According to r2SCAN molecular dynamics, one impact of a neutral 5 eV H atom on bare amorphous InGaZnO4 (incident along the normal, aimed at a point 0.1 Å from the highest In atom, on a line that passes 1.69 Å from O at the top and 0.10 Å from In 1.2 Å below the top, slab at 0 K, depths below the host's highest atom, negative above it) (remark: one trajectory, not a mean; a learned potential made the glass) has a kinetic energy of the substrate at t = 12.4 fs of 0.24 eV, a kinetic energy of the substrate at t = 14.5 fs of 0.22 eV, a kinetic energy of the substrate at t = 16.6 fs of 0.19 eV and a kinetic energy of the substrate at t = 57.9 fs of 0.11 eV.